Simulation summary

According to PBE0@PBE, tetragonal ordered Cd₀.₅Zn₀.₅S (P4̄m2) has a computed band-gap energy of 3.13 eV.

At the DFT (LDA) level, rhombohedral ordered Sc₀.₆In₀.₄N (R3̄m) shows a computed band-gap energy of 0.55 eV.

In the lab, unstrained ReW3 (A15, Pm-3n) shows a band gap of 0 eV (a metal, no gap). At the DFT-r2SCAN level, orthorhombic ReW₃ (Immm) (+0.8% uniaxial strain parallel to [010]) shows a computed band-gap energy of 0.00 eV.

At the DFT-PBEsol level, MnRhGe (P-62m) (-3% uniaxial strain along [1-100]) shows a computed band-gap energy of 0.00 eV.

At the PBE+D3(BJ) level, Zr2S3Se (P3m1) (on the lattice of Sn2S3Se) shows a computed band-gap energy of 0.62 eV.

According to DFT-r2SCAN, orthorhombic ordered PtGe₀.₂₅Si₀.₇₅ (Cmc2₁) (biaxial ε∥ = -0.5%, (001) plane) has a computed band-gap energy of 0.00 eV.

According to DFT-PBE, In3AlAs2P2 (Amm2) has a computed band-gap energy of 0.40 eV.

As measured, unstrained ZnO (P63mc) has a band gap of 3.3 eV (298 K). According to HSE06@PBE, wurtzite zinc(II) oxide (P6₃mc) (+1.6% uniaxial strain parallel to [11̄00]) has a computed band-gap energy of 2.43 eV.

At the MS2 level, a free-standing 2D crystal of zinc thioaluminate shows a computed band-gap energy of 0.00 eV.

According to DFT-PBEsol, a sheet of ZrSe3 (+1.6% biaxial strain in its plane) has a computed band-gap energy of 0.46 eV.

According to DFT (LDA), orthorhombic MoZrGeSi₃ (Amm2) (-0.75% uniaxial strain parallel to [100]) has a computed band-gap energy of 0.00 eV.

According to DFT (LDA), trigonal ordered AgGaSe₁.₅Te₀.₅ (P3m1) (with the lattice vectors of In₂Ga₂Se₃Te) has a computed band-gap energy of 0.00 eV.